Calculated properties

crystal & symmetry & method & theoretical electronic band gap [eV] & observed \\
\hline
MgZnO2 & P-4m2 & DFT (LDA) & 2.0 & Mg0.5Zn0.5O (alloy): band gap 4.5 eV (film) \\